Task: estimate the PET-OMAD-S+D3(BJ) (machine-learned potential) result for Ga4Se3S (P3m1).
Answer: compression modulus 38 GPa

Task: estimate the PET-OMAD-S (machine-learned potential) result for Hf3Ge3N8 (R-3m).
Answer: compression modulus 216 GPa

Task: estimate the MACE-MPA-0 (machine-learned potential) result for orthorhombic Ni$_{5}$Pd$_{4}$Fe$_{2}$Mn (Pmm2).
Answer: compression modulus 173 GPa

Q: What does GFN1-xTB (tight binding) give for hexagonal indium nitride (P-6m2) (remark: doubtful: the cell is unstable against strain in DFT)?
A: The compression modulus is 106 GPa.
Experimentally, InN (wurtzite, P63mc) has a bulk modulus of 140 GPa (300 K, adiabatic, derived from measured elastic constants).

Task: estimate the SevenNet-0 (machine-learned potential) result for Sc4CdPb (P-6m2).
Answer: compression modulus 62 GPa

Q: What does DFT-PBE give for ilmenite-type NiMnO$_{3}$ (R-3)?
A: The compression modulus is 191 GPa.

Task: estimate the DFT-PBEsol result for hexagonal InGaO3 (P63/mmc).
Answer: compression modulus 186 GPa

Task: estimate the PET-OMat-S (machine-learned potential) result for Zr5Sn3 (P63/mcm).
Answer: compression modulus 100 GPa